DFT results

We ran HSE06 on Cd vacancy in Cd3ZnSe4 [P-43m] (remark: further charges may be stable) and found that its (+2/0) defect level above the top of the valence band is 0.41 eV, its (+2/0) defect level below the bottom of the conduction band is 1.29 eV, its (0/-2) defect level above the top of the valence band is 0.82 eV and its (0/-2) defect level below the bottom of the conduction band is 0.88 eV.
We ran r2SCAN with HSE06 band edges on substitutional Co on the Ca site (CoCa) in Ca5S6Sr [C2/m] (site multiplicity 4, Wyckoff letter h, frac. coords 0 0.17 0.5) and found that its (+2/+1) defect level above the top of the valence band is 0.12 eV, its (+2/+1) defect level below the bottom of the conduction band is 3.30 eV, its (+1/0) defect level above the top of the valence band is 0.37 eV, its (+1/0) defect level below the bottom of the conduction band is 3.05 eV, its (0/-1) defect level above the top of the valence band is 2.14 eV and its (0/-1) defect level below the bottom of the conduction band is 1.29 eV.
We ran DD-RSH-CAM on substitutional Sb on the Ge site (SbGe) in wurtzite-derived CdGeN2 and found that its (+1/0) defect level above the top of the valence band is 2.51 eV and its (+1/0) defect level below the bottom of the conduction band is 0.02 eV.
We ran r²SCAN on a defect pair of H at an interstitial site and H at an interstitial site (H_i–H_i) in alpha-quartz O2Si [P3_221] (remark: the host may rearrange around H_i–H_i(-2)) and found that its (0/-2) defect level above the top of the valence band is 6.39 eV.